otherwise H-passivated Si(001)-2×1 surface, reaction Si3H8(g) → Si2H5* + SiH3* (dissociative adsorption) at the two atoms of one dimer (bare Si and bare Si), cell cross-section 2.36 nm² parallel to the surface | transition-state theory on RPBE//r2SCAN+rVV10 (remark: r2SCAN+rVV10 missed its lab check on barriers; a lower path may exist) | log10 of the rate of crossing the barrier in s⁻¹ (from the gas at 1 Torr, per free site, 400 °C): -4.8 | log10 of the rate of crossing the barrier in s⁻¹ (from the gas at 1 Torr, per free site, 600 °C): -3.5 | log10 of the rate of crossing the barrier in s⁻¹ (from the gas at 1 Torr, per free site, 800 °C): -2.6 | log10 of the rate of crossing the barrier in s⁻¹ (from the gas at 1 Torr, per free site, 1000 °C): -2.0